DFT results

| formula | system | theory | remark | lg of the substrate-to-substrate uptake rate ratio, Cu(111) divided by SiO₂, T = 150 °C |
|---|---|---|---|---|
| bare Cu(111) as against amorphous SiO₂ with 4.1 × 10¹⁴ OH/cm² | initial uptake of methoxo(methyl)bis(methylcyclopentadienyl)hafnium after the inhibitor acetic acid (100 Pa; a layer with a one-molecule gap in each cell wherever it stays), p_precursor = 10 Pa | transition-state theory on optB88-vdW//r2SCAN+rVV10 (no better than guessing on published processes) | r2SCAN+rVV10 missed its lab check on sticking probabilities; first steps on ideal surfaces, not a film's selectivity; one patch of a glass that a learned potential made; the reference surface relaxed to a lower form; the slab has a lower form; this approach missed its lab check on selectivity; uptake on Cu(111) is rough | -10.4 |